Computed values

At the transition-state theory on rev-vdW-DF2//r²SCAN+rVV10 level, the reaction O-H* + Hf(MeCp)2Me2 → O-Hf(MeCp)2Me* + CH4 (Hf(MeCp)2Me2 = dimethylbis(methylcyclopentadienyl)hafnium) at a full inhibitor layer of (dimethylamino)trimethylsilane (bound by SiMe3(NMe2) + H* → SiC3H9* + C2H7N; 2.8 per nm²), less one molecule per cell, on amorphous SiO2 with 4.1 OH/nm² (A = 1.45 nm², P = 10 Pa) (remark: not checked against measurements; one patch of a glass that a learned potential made; the slab has a lower form; with estimated vibrations) shows a kB T² d ln k/dT for the reaction from the adsorbed state at 250 °C of 1.13 eV, a log10 of the surface reaction rate constant relative to the adsorbed state, k in s⁻¹, T = 250 °C of 1.4, a log10 of the backward rate constant (s⁻¹) at 250 °C of -4.9 and a base-10 logarithm of the reactive sticking coefficient, 250 °C of -10.4.